crystal & space group & case & method & remark & result & measured \\
\hline
cubic BAs & F-43m & +0.8% uniaxial strain along [110] & r²SCAN & - & lowest optical-branch frequency at the BZ center (negative for an imaginary mode) 690.4 cm⁻¹ & - \\
WNi$_8$ & I4/mmm & - & HISS & - & cell volume per atom 10.8 Å^3/atom & - \\
CaS3 & Aea2 & - & ωB97X & - & theoretical minimum vertical band gap 6.834 eV & - \\
Cu3AsTe2Se2 & C2 & +2% uniaxial strain along [001] & r²SCAN & - & lowest optical-branch frequency at the BZ center (negative for an imaginary mode) 57.90 cm⁻¹ & - \\
YVO4 & I41/amd & -1.5% biaxial strain in the (001) plane & r²SCAN & - & theoretical bandgap energy 3.33 eV & unstrained YVO4 (I41/amd): band gap = 3.7 eV (phosphor host, Eu activated) \\
Ga$_3$SbN$_3$As & P3m1 & - & MACE-MPA-0 (machine-learned potential) & - & cell volume per atom 16.1 Å^3/atom & - \\
CoIrGe$_2$ & Pmn2$_1$ & -1% uniaxial strain along [010] & GGA-PBEsol & without LO-TO splitting & highest phonon wavenumber at q = 0 (without LO–TO splitting) 287 cm⁻¹ & - \\
AgSn$_2$Bi$_3$ & Cc & - & GGA-PBEsol & - & cell volume per atom 36.5 Å^3/atom & - \\